We ran r²SCAN+rVV10 on Tl3CeSm2S6 (space group #12) (remark: 4f levels left out) and found that its theoretical direct band gap is 0.91 eV.